Formula & Space group & System & Method & Result \\
\hline
BiSbSeTe2 & - & Ti replacing Bi (Ti(Bi)) in a sheet, 1-in-4 replacement & SevenNet-0 (machine-learned potential) & energy of substitution -1.69 eV \\
Ni6InAs & P4/mmm & neutral In-on-As antisite, 32-atom cell & DFT-PBE & mean outward displacement of first-shell atoms from the defect site 0.072 Å; maximum atomic displacement in the host lattice 0.091 Å \\